DFT results

r2SCAN meta-GGA run on FePt0.25Pd0.75 (space group P4/mmm), statistically disordered mixed crystal finished: enthalpy of formation = -0.18 eV/atom
r2SCAN meta-GGA run on orthorhombic Sr2Bi2O7 (space group Imma) finished: enthalpy of formation = -1.88 eV/atom
r2SCAN+rVV10 run on trigonal Hg5TeSe4 (space group P3m1) finished: enthalpy of formation = -0.20 eV/atom
r2SCAN meta-GGA run on monoclinic Ba3BiIr2O9 (space group C2/c) finished: enthalpy of formation = -1.89 eV/atom
r2SCAN meta-GGA run on GdTa0.625Nb0.375O4 (space group C2/c), random alloy finished: enthalpy of formation = -3.47 eV/atom
r2SCAN meta-GGA run on ScS0.5As0.5 (space group Fm-3m), random alloy finished: enthalpy of formation = -1.87 eV/atom
r2SCAN meta-GGA run on tetragonal BaAgSeF (space group P4/nmm) finished: enthalpy of formation = -2.28 eV/atom
r2SCAN meta-GGA run on Sc0.233Ca0.767Ge (space group Cmcm), statistically disordered mixed crystal finished: enthalpy of formation = -0.73 eV/atom
r2SCAN meta-GGA run on Hf0.25V0.75N (space group Fm-3m), statistically disordered mixed crystal finished: enthalpy of formation = -1.40 eV/atom
r2SCAN meta-GGA run on Ba5ScTi4O15 (space group Cm) finished: enthalpy of formation = -3.35 eV/atom
r2SCAN meta-GGA run on Zr0.25Y0.75B12 (space group Fm-3m), random alloy finished: enthalpy of formation = -0.26 eV/atom
r2SCAN meta-GGA run on Sr0.5Ba0.5Cu2Ga (space group R-3m), statistically disordered mixed crystal finished: enthalpy of formation = -0.26 eV/atom
r2SCAN+rVV10 run on triclinic C7H14Ag2N4S2 (space group P-1) finished: enthalpy of formation = -0.09 eV/atom
r2SCAN+rVV10 run on tetragonal BaSr3Pt (space group I4mm) finished: enthalpy of formation = -0.44 eV/atom
r2SCAN+rVV10 run on Bi0.733Sb1.267Te3 (space group R-3m), statistically disordered mixed crystal finished: enthalpy of formation = -0.18 eV/atom
r2SCAN meta-GGA run on parawollastonite (CaSiO3) (space group P21/c) finished: enthalpy of formation = -3.28 eV/atom; vs experiment: CaSiO3 (wollastonite, P-1): formation enthalpy -1630 kJ/mol (298 K, derived from reaction equilibria, phase equilibrium experiments)
r2SCAN meta-GGA run on Cr2Ga0.5Ge0.5C (space group P63/mmc), statistically disordered mixed crystal finished: enthalpy of formation = -0.08 eV/atom
r2SCAN meta-GGA run on In1.25Al0.75O3 (space group R-3c), statistically disordered mixed crystal finished: enthalpy of formation = -2.29 eV/atom
r2SCAN meta-GGA run on Cu3Sb0.25Fe0.75S4 (space group I-42m), statistically disordered mixed crystal finished: enthalpy of formation = -0.39 eV/atom
r2SCAN meta-GGA run on PdTe0.75Bi0.25 (space group P63/mmc), statistically disordered mixed crystal finished: enthalpy of formation = -0.35 eV/atom
r2SCAN+rVV10 run on monoclinic Sr2Au (space group C2/m) finished: enthalpy of formation = -0.54 eV/atom
r2SCAN+rVV10 run on In0.244Ga0.756As (space group F-43m), statistically disordered mixed crystal finished: enthalpy of formation = -0.41 eV/atom
r2SCAN meta-GGA run on Ca0.75Y0.25Mo6S8 (space group R-3), statistically disordered mixed crystal finished: enthalpy of formation = -1.04 eV/atom
r2SCAN+rVV10 run on monoclinic FePtTe4 (space group P2/m) finished: enthalpy of formation = -0.22 eV/atom